Q: What does optPBE-vdW give for Al3 Nb1 Ru6 Ti2 (P-3m1) (remark: doubtful: it includes the strain energy of another functional's geometry)?
A: The formation energy is -0.72 eV/atom.

Q: What does r²SCAN+D3(BJ)-ATM give for P_O in N1 O1 Zr6 (P-31c) (1/4 substitution)?
A: The density of states within about 0.4 eV of the Fermi level is 0.627 states/eV per atom.

Q: What does GGA-PBEsol give for the (100) facet of Co1 Ru1 Sc4 (I422) (thickness t = 12.5 Å)?
A: The surface energy is 1.36 J/m2.

Q: What does PBEsol+U give for Mo2OsTe4 (P-1)?
A: The electron effective mass is 0.75 m_e.